DFT results

Within r2SCAN+U, BaMg₄Mn₆O₁₅ in Im3̄m is found to have a stiffness coefficient c11 of 222 GPa, a stiffness coefficient c12 of 96.0 GPa and a stiffness coefficient c44 of 89.7 GPa. Within r2SCAN+rVV10, BaAg2SnTe3Se in P1 is found to have a stiffness coefficient c44 of 14.1 GPa, a stiffness coefficient c55 of 12.3 GPa, a stiffness coefficient c66 of 11.7 GPa, a stiffness coefficient c14 of 0.1 GPa, a stiffness coefficient c15 of 1.2 GPa and a stiffness coefficient c16 of -7.3 GPa.